When Cs2HfS3 (Cmcm) is calculated with hybrid DFT (HSE06), the calculated band gap Eg is 3.00 eV.